Computed values

triclinic Fe14O15 in P-1 by r2SCAN+U -> Bader volume averaged over Fe sites 9.0 Å³, Bader volume averaged over O sites 11.7 Å³
rhombohedral Rb4Ce3HfSe8 in R-3m by r2SCAN+rVV10 -> Bader volume averaged over Rb sites 28.5 Å³, Bader volume averaged over Ce sites 21.8 Å³, Bader volume averaged over Hf sites 14.8 Å³, Bader volume averaged over Se sites 38.0 Å³
tetragonal ZrCo2Al5 in I4/mmm by r2SCAN meta-GGA -> Bader volume averaged over Zr sites 16.4 Å³, Bader volume averaged over Co sites 21.1 Å³, Bader volume averaged over Al sites 11.2 Å³
BaMg2AgZn in I4mm by r2SCAN meta-GGA -> Bader volume averaged over Ba sites 29.4 Å³, Bader volume averaged over Mg sites 11.6 Å³, Bader volume averaged over Ag sites 40.9 Å³, Bader volume averaged over Zn sites 38.0 Å³
orthorhombic CaYSi4 in Immm by r2SCAN meta-GGA -> Bader volume averaged over Ca sites 13.4 Å³, Bader volume averaged over Y sites 16.2 Å³, Bader volume averaged over Si sites 22.3 Å³
monoclinic Pt6Bi2As in C2/m by r2SCAN meta-GGA -> Bader volume averaged over Pt sites 18.8 Å³, Bader volume averaged over Bi sites 20.3 Å³, Bader volume averaged over As sites 13.7 Å³
monoclinic Ca2Rh2Sb in C2/c by r2SCAN meta-GGA -> Bader volume averaged over Ca sites 14.1 Å³, Bader volume averaged over Rh sites 26.3 Å³, Bader volume averaged over Sb sites 28.6 Å³
triclinic LaPd6Sb3 in P1 by r2SCAN meta-GGA -> Bader volume averaged over La sites 21.3 Å³, Bader volume averaged over Pd sites 18.8 Å³, Bader volume averaged over Sb sites 21.2 Å³
Sc2TiRh5B2 in P4/mbm by r2SCAN meta-GGA -> Bader volume averaged over Sc sites 9.8 Å³, Bader volume averaged over Ti sites 9.4 Å³, Bader volume averaged over Rh sites 17.9 Å³, Bader volume averaged over B sites 7.7 Å³
hexagonal V4AlC2S in P-6m2 by r2SCAN meta-GGA -> Bader volume averaged over V sites 9.3 Å³, Bader volume averaged over Al sites 17.7 Å³, Bader volume averaged over C sites 10.9 Å³, Bader volume averaged over S sites 15.9 Å³
cubic Sr2Ca6Pt in Fm-3m by r2SCAN meta-GGA -> Bader volume averaged over Sr sites 36.3 Å³, Bader volume averaged over Ca sites 39.4 Å³, Bader volume averaged over Pt sites 66.7 Å³
CaMn(PO4)2 in C2/m by r2SCAN+U -> Bader volume averaged over Ca sites 12.5 Å³, Bader volume averaged over Mn sites 6.5 Å³, Bader volume averaged over P sites 2.8 Å³, Bader volume averaged over O sites 14.2 Å³
cubic MgFe22B6 in Fm-3m by r2SCAN meta-GGA -> Bader volume averaged over Mg sites 4.8 Å³, Bader volume averaged over Fe sites 11.3 Å³, Bader volume averaged over B sites 9.2 Å³
tetragonal NpRh2Ge2 in I4/mmm by r2SCAN meta-GGA -> Bader volume averaged over Np sites 21.1 Å³, Bader volume averaged over Rh sites 18.0 Å³, Bader volume averaged over Ge sites 16.2 Å³
trigonal strontium zinc tantalate in P-3m1 by r2SCAN meta-GGA -> Bader volume averaged over Sr sites 16.4 Å³, Bader volume averaged over Zn sites 8.1 Å³, Bader volume averaged over Ta sites 8.7 Å³, Bader volume averaged over O sites 13.3 Å³
orthorhombic BaAg2Zn3 in Cmcm by r2SCAN meta-GGA -> Bader volume averaged over Ba sites 28.2 Å³, Bader volume averaged over Ag sites 22.0 Å³, Bader volume averaged over Zn sites 18.8 Å³
orthorhombic TiTaB4 in Immm by r2SCAN meta-GGA -> Bader volume averaged over Ti sites 8.3 Å³, Bader volume averaged over Ta sites 11.3 Å³, Bader volume averaged over B sites 8.3 Å³
trigonal K2HgF6 in P-3m1 by r2SCAN meta-GGA -> Bader volume averaged over K sites 18.6 Å³, Bader volume averaged over Hg sites 14.0 Å³, Bader volume averaged over F sites 14.7 Å³
hexagonal CsNpSe2 in P63/mmc by r2SCAN+rVV10 -> Bader volume averaged over Cs sites 38.0 Å³, Bader volume averaged over Np sites 22.6 Å³, Bader volume averaged over Se sites 37.5 Å³
orthorhombic LiBa2Ag4Al5 in Amm2 by r2SCAN meta-GGA -> Bader volume averaged over Li sites 3.6 Å³, Bader volume averaged over Ba sites 28.8 Å³, Bader volume averaged over Ag sites 29.0 Å³, Bader volume averaged over Al sites 17.7 Å³
tetragonal Th3Al2 in P4/mbm by r2SCAN meta-GGA -> Bader volume averaged over Th sites 29.7 Å³, Bader volume averaged over Al sites 24.2 Å³
monoclinic Pd8InSb2 in Cm by r2SCAN meta-GGA -> Bader volume averaged over Pd sites 17.1 Å³, Bader volume averaged over In sites 16.1 Å³, Bader volume averaged over Sb sites 17.0 Å³
Sc2AuZn3 in Pmm2 by r2SCAN meta-GGA -> Bader volume averaged over Sc sites 11.6 Å³, Bader volume averaged over Au sites 25.5 Å³, Bader volume averaged over Zn sites 18.9 Å³
cubic LaScAgZn in F-43m by r2SCAN meta-GGA -> Bader volume averaged over La sites 23.2 Å³, Bader volume averaged over Sc sites 14.6 Å³, Bader volume averaged over Ag sites 29.5 Å³, Bader volume averaged over Zn sites 26.9 Å³